First-principles data

Crystal, Symmetry, Case, Theory, Remark, Result
Ru2Al3, I4/mmm, "V substituting for Ru, 1 in 10", r²SCAN, -, substitution energy 1.43 eV
RbLiCdTe2, I-4m2, -, DFT-LDA, -, mean electron effective mass 0.15 m_e
Sr3IrN3, P63/m, "(0001) surface, 13.1 Å film", r²SCAN, -, mean distance to the nearest neighbour 2.201 Å; distance between the film's outermost nuclei 10.52 Å; shortest distance between two atoms 1.853 Å
LaAg2SnGe(100) surface, I4mm, 4.4 Å film, r²SCAN, -, work function 3.91 eV
ilmenite zinc tin trioxide(10-11) surface, -, 13.1 Å film, HISS, doubtful: it includes the strain energy of another functional's geometry, surface energy 1.89 J/m2
YGaGe(11-20) surface, P3m1, 6.2 Å film, GGA-PBEsol, "doubtful: the cells may differ in a second way, such as a distortion that only some of them made, so their differences needn't come from the stated change", surface energy 1.05 J/m2
PtAgF6, R-3, "Vac_{F}× defect, 32-atom cell", HSEsol, -, density of states within about 0.4 eV of the Fermi level 0.499 states/eV per atom
Ti3Sn, Pm-3m, "Rh substituting for Ti, 1 in 24", BEEF-vdW, -, density of states within about 0.4 eV of the Fermi level 1.484 states/eV per atom
Mg3Zn4S7, Cm, "Vac_{Zn}× defect (site 2 of 4), 42-atom cell, from the pure elements", GGA-PBEsol, doubtful, formation energy 4.50 eV
Ni2Sn3, P6_3/mmc, "Vac_{Sn}× defect (10-fold site), 30-atom cell, Sn-rich", rMS-RPBEl, doubtful: it includes the strain energy of another functional's geometry, formation energy 1.70 eV
In2PAs, P3m1, -, HSE, -, calculated widest gap near the Fermi level 0.759 eV; calculated gap between filled and empty levels 0.759 eV
Sc4Ru3Si, -, "(110) surface slab, about 9 Å thick (on the ordered crystal's own axes), with Ir for the outermost Ru", GGA-PBEsol, doubtful, density of states within about 0.2 eV of the Fermi level 0.711 states/eV per atom